Zn2GaSiAs4 in I-42m | r²SCAN | reflectance at 450 nm 31 % | reflectance at 550 nm 24 % | reflectance at 633 nm 18 % | reflectance at 650 nm 17 %
SbTe3 in C2/m | r2SCAN+rVV10 | reflectance at 450 nm 91 % | reflectance at 550 nm 93 % | reflectance at 633 nm 94 % | reflectance at 650 nm 94 %
Nd3Ni6Ga2 in Im-3m | r²SCAN | reflectance at 450 nm 52 % | reflectance at 550 nm 66 % | reflectance at 633 nm 70 % | reflectance at 650 nm 70 %
Pb2Sn3Se6 in C2/m | r2SCAN+rVV10 | reflectance at 450 nm 47 % | reflectance at 550 nm 46 % | reflectance at 633 nm 43 % | reflectance at 650 nm 43 %
Sc2Ru5B2As in P4/mbm | r²SCAN | reflectance at 450 nm 46 % | reflectance at 550 nm 45 % | reflectance at 633 nm 48 % | reflectance at 650 nm 48 %
NiCu2Au in I-4m2 | r²SCAN | reflectance at 450 nm 57 % | reflectance at 550 nm 62 % | reflectance at 633 nm 62 % | reflectance at 650 nm 63 %
CaLaRh in R-3m | r2SCAN+rVV10 | reflectance at 450 nm 47 % | reflectance at 550 nm 47 % | reflectance at 633 nm 50 % | reflectance at 650 nm 51 %
MgHfNiPt in F-43m | r²SCAN | reflectance at 450 nm 40 % | reflectance at 550 nm 39 % | reflectance at 633 nm 45 % | reflectance at 650 nm 47 %
La2Rh3Al9 in Cmcm | r²SCAN | reflectance at 450 nm 53 % | reflectance at 550 nm 54 % | reflectance at 633 nm 53 % | reflectance at 650 nm 52 %
Rh3B2 in Fdd2 | r²SCAN | reflectance at 450 nm 47 % | reflectance at 550 nm 50 % | reflectance at 633 nm 55 % | reflectance at 650 nm 56 %
MoZn in P21/m | r²SCAN | reflectance at 450 nm 55 % | reflectance at 550 nm 56 % | reflectance at 633 nm 56 % | reflectance at 650 nm 56 %
SrCaCu4 in Immm | r²SCAN | reflectance at 450 nm 50 % | reflectance at 550 nm 55 % | reflectance at 633 nm 55 % | reflectance at 650 nm 57 %
Sc2Hf3N4 in P-3m1 | r²SCAN | reflectance at 450 nm 28 % | reflectance at 550 nm 40 % | reflectance at 633 nm 43 % | reflectance at 650 nm 45 %
Hf2TaAu in P4/mmm | r²SCAN | reflectance at 450 nm 49 % | reflectance at 550 nm 54 % | reflectance at 633 nm 56 % | reflectance at 650 nm 58 %
ScHf3Pt4 in Pm | r²SCAN | reflectance at 450 nm 46 % | reflectance at 550 nm 49 % | reflectance at 633 nm 46 % | reflectance at 650 nm 45 %
BaAg6Si2 in P4/mmm | r²SCAN | reflectance at 450 nm 58 % | reflectance at 550 nm 56 % | reflectance at 633 nm 58 % | reflectance at 650 nm 58 %